Computed values

MgCl₂ (101̄4) surface, ligand transfer Cl* + H(Me2amd) → Me2amd* + HCl (Me2amd = N,N'-dimethylacetamidinate), which hands Me2amd to a top Mg atom (originally bonded to 5 Cl), simulation cell with a 1.56 nm² cross-section parallel to the surface; r2SCAN+rVV10 (remark: this method missed its lab check on barriers; a lower path may exist; the product has a lower form; the saddle may be that of another motion); effective activation energy Ea,eff (largest uphill climb from any state to a later one, desorption included) 2.45 eV
the reaction HCN* → CH* + N* on Al-terminated γ-TiAl(110); harmonic transition-state theory on optB88-vdW//rev-vdW-DF2 (remark: the same calculation in rev-vdW-DF2 missed its lab check on barriers); log10 of the rate constant of the forward reaction in s⁻¹ at 200 °C 7.6; log10 of the rate constant of the forward reaction in s⁻¹ at 300 °C 8.6; log10 of the rate constant of the forward reaction in s⁻¹ at 400 °C 9.3; 300 °C reverse rate constant per site at unit coverages, log10(k/s⁻¹) -3.4; log10 of the fraction of gas-phase collisions with the surface that lead to reaction at 300 °C 0.0
cubic SrTiO3 [Pm-3m], Al on Ti's site, with the pure elements as reservoirs; rev-vdW-DF2 with HSE06 band edges (remark: not checked against measurements); formation energy with the Fermi level at midgap 1.67 eV; most stable charge state with the Fermi level at midgap -1 e
HO₂⁻-mediated Si–H bond oxidation of the SiGe model cluster Si(GeH₃)(OH)₂–H in aqueous solution, with 3 extra water molecules treated explicitly, 1 mol L⁻¹ etchant, oxidation via a multistep mechanism; ωB97M-V/SMD//B3LYP-D4 (remark: this method missed its lab check); ΔG‡(25 °C, largest rise from reactants or any earlier minimum) 61.6 kJ mol⁻¹; per-bond log10 TST rate (rate in s⁻¹) for 1 M etchant at T = 25 °C 2.0; Eyring log(k2/M⁻¹ s⁻¹) per bond at 25 °C and infinite dilution 4.2